ZrInAl2 in I-4m2, neutral vacant Al site (site 1 of 2), 36-atom simulation cell, with respect to the elemental phases / DFT (PBEsol) / formation energy: 2.29 eV
Ta3CSe3, neutral Se antisite on the C site in a sheet, 28-atom simulation cell, with respect to the elemental phases / r2SCAN+D3(BJ) / formation energy: 2.73 eV
Mn2Au3 in Fmmm, neutral vacant Mn site, 30-atom simulation cell, Mn-rich chemical potentials / MACE-MPA-0 (machine-learned potential) / formation energy: 0.68 eV
Zr2SnPtSe8 in P3m1, neutral Se vacancy (site 1 of 8), 36-atom cell, from the pure elements / MS-PBEl (remark: doubtful: it includes the strain energy of another functional's geometry) / formation energy: 2.83 eV
SrMgCu10 in Pmmm, neutral interstitial Cu, 24-atom simulation cell, with respect to the elemental phases / hybrid DFT (HSE06) (remark: doubtful: it includes the strain energy of another functional's geometry) / formation energy: 0.27 eV
Pd4Zn2SnGe in P4/mmm, neutral Zn vacancy (8-fold site), 32-atom cell, from the pure elements / DFT (r2SCAN) / formation energy: 0.62 eV
GaAl4N5 in Cm, neutral N-on-Al antisite (site 1 of 4), 50-atom cell, from the pure elements / DFT (r2SCAN) / formation energy: 10.47 eV
Ga2SSe2 in I41md, neutral interstitial Ga, 50-atom simulation cell, with respect to the elemental phases / hybrid DFT (HSE06) (remark: doubtful: it includes the strain energy of another functional's geometry) / formation energy: 1.92 eV
CaH2ZnSiO5 in Cc, neutral vacant H site (site 2 of 2), 40-atom simulation cell, with respect to the elemental phases / MACE-MPA-0 (machine-learned potential) / formation energy: 2.33 eV
Cd5Zn5S8Se2 in Cm, neutral S vacancy (site 4 of 8), 40-atom cell, from the pure elements / hybrid DFT (HSE06) (remark: doubtful: it includes the strain energy of another functional's geometry) / formation energy: 2.68 eV
Sn2Ge5C in Pm, neutral interstitial Sn, 32-atom simulation cell, with respect to the elemental phases / DFT (r2SCAN) / formation energy: 2.62 eV
LiCa2NSe in P4/mmm, neutral Xe interstitial, 40-atom cell, from the pure elements / DFT (r2SCAN) (remark: doubtful: it includes the strain energy of another functional's geometry) / formation energy: 6.61 eV